HgMgS2 in R3m | PET-OMAD-S (machine-learned potential) | bulk modulus: 57 GPa